NiCoSi (P4/nmm) by MACE-MPA-0 (machine-learned potential) -> formation energy per atom -0.40 eV per atom
ordered Ba₀.₅Ca₀.₅Zn (R3m) by vdW-DF-cx -> formation energy per atom -0.11 eV per atom
Hf2TaPdSi4 (Pmm2) by MACE-MPA-0 (machine-learned potential) -> formation energy per atom -0.34 eV per atom
Au₄Ga₃Sb₃ (P3m1) by revTPSS (remark: doubtful: it includes the strain energy of another functional's geometry) -> formation energy per atom -0.06 eV per atom
InAsS₃Se (P1) by PBEsol+D3 (remark: doubtful: it includes the strain energy of another functional's geometry) -> formation energy per atom -0.23 eV per atom
ordered BaIn₁.₅Ga₀.₅O₄ (P3) by DFT (r2SCAN) -> formation energy per atom -2.06 eV per atom
Sc2CuGa3 (P3m1) by RPA@r2SCAN -> formation energy per atom -0.59 eV per atom
YGaF₆ (Fm3̄m) by DFT (LDA) -> formation energy per atom -3.59 eV per atom
V₂PdAuS₄ (P312) by DFT (r2SCAN) -> formation energy per atom -0.83 eV per atom
ordered CdGeP₀.₅As₁.₅ (C2) by DFT (r2SCAN) -> formation energy per atom -0.15 eV per atom
Hg₃P₂ (P4₂/nmc) by DFT (PBEsol) -> formation energy per atom 0.20 eV per atom
KYCoCl6 (P312) by DFT (PBEsol) -> formation energy per atom -1.66 eV per atom
V₂Pd₃ (I4/mmm) by revTPSS (remark: doubtful: it includes the strain energy of another functional's geometry) -> formation energy per atom -0.23 eV per atom
Cs2TeCl4Br2 (I4/mmm) by hybrid DFT (HSE06) -> formation energy per atom -1.31 eV per atom
Hf₆CO₂ (P3̄1m) by DFT (r2SCAN) (remark: doubtful) -> formation energy per atom -1.47 eV per atom
Cr3Al4 (I4/mmm) by SCAN+rVV10 (remark: doubtful: it includes the strain energy of another functional's geometry) -> formation energy per atom -0.09 eV per atom